DFT results

[r2SCAN+rVV10] YK2O6I (Fm-3m, no. 225): mean electron effective mass = 0.55 electron masses
[DFT-HSE06] silicon dioxide (C222_1, no. 20): theoretical band gap = 7.51 eV [experiment: SiO2 (quartz, P3121): band gap 9.0 eV (approximate)]